Calculated properties

r²SCAN+rVV10 gives 4H-SiC(000-1) with one H per top C atom, after an uptake of 6.1 HF nm⁻² (in-plane supercell area: 0.98 nm2) (remark: a rebuilt layer, which a real surface needn't reach; from a provisional projection; on the hexagonally stacked one of this polytype's two terraces) an ICOHP before modification, averaged over the intact back bonds between C and lifted surface Si bound to 3 added F of -7.27 eV and a mean ICOHP per surviving Si–C back bond on the modified surface (lifted surface Si bonded to 3 of the added F atoms) of -7.92 eV.